First-principles data

SrLaIr2Ga2 (space group P-3m1, No. 164), (11-20)-oriented surface, 6.4 Å thick layer by r2SCAN -> γ_surf 1.21 J m-2
nickel nitride (space group P6322, No. 182), (11-20)-oriented surface, 9.1 Å thick layer by PBEsol -> γ_surf 2.14 J m-2
Ti5Ir6Zn (space group Immm, No. 71), (001)-oriented surface, 18.5 Å thick layer by r2SCAN+D3(BJ)-ATM -> γ_surf 2.83 J m-2
Hf3P (space group Cmcm, No. 63), (010)-oriented surface, 10.2 Å thick layer by PBEsol -> γ_surf 2.05 J m-2
InAlO3 (space group R3c, No. 161), (11-20)-oriented surface, 10.3 Å thick layer by PBEsol+D3(BJ) (remark: doubtful: it includes the strain energy of another functional's geometry) -> γ_surf 1.98 J m-2
RbLi2F3 (space group I4/mmm, No. 139), (100)-oriented surface, 5.8 Å thick layer by HSE06 -> γ_surf 0.39 J m-2
HfMoN2 (space group P-6m2), (11-20) surface, 8.8 Å film by PBEsol -> γ_surf 2.38 J m-2
ordered Rb0.5Na0.5PbAs (space group P3m1, No. 156), (11-20)-oriented surface, 10.7 Å thick layer by MACE-MPA-0 (machine-learned potential) -> γ_surf 0.31 J m-2
Sc2CoSiGe (space group C2/m, No. 12), (010)-oriented surface, 7.9 Å thick layer by LDA (remark: doubtful: it includes the strain energy of another functional's geometry) -> γ_surf 2.24 J m-2
Sc5MnCu4 (space group P4/mmm, No. 123), (110)-oriented surface, 4.5 Å thick layer by PBEsol -> γ_surf 1.33 J m-2
Hf2CN (space group P4/nmm, No. 129), (110)-oriented surface, 9.1 Å thick layer by PBEsol -> γ_surf 1.76 J m-2
Ca2RhF8 (space group C2/m, No. 12), (001)-oriented surface, 12.7 Å thick layer by HSE06 -> γ_surf 0.40 J m-2
PdAuIn4 (space group P4/mmm), (101) surface, 7.4 Å film by PBEsol -> γ_surf 0.76 J m-2
praseodymium chromate(V) (space group I41/amd, No. 141), (110)-oriented surface, 7.7 Å thick layer by PET-OMat-S (machine-learned potential) -> γ_surf 0.59 J m-2
PdAuSb2 (space group P-3m1, No. 164), (10-10)-oriented surface, 11.1 Å thick layer by MACE-MPA-0 (machine-learned potential) -> γ_surf 0.45 J m-2
indium(I) selenide (space group Cmcm, No. 63), (001)-oriented surface, 15.0 Å thick layer by PBEsol -> γ_surf 0.24 J m-2